First-principles data

[r2SCAN+rVV10] HBr adsorbed on fluorinated α-Al2O3(0001), with 5.1 terminal F and 5.1 bridging F per nm², coverage 0.73 per nm², intact: shortest Br-Al bond length between adsorbate and surface = 2.65 Å, shortest Br-H···F hydrogen bond length, from adsorbate H to acceptor F = 1.62 Å, largest change in Br-H bond length on adsorption = 0.038 Å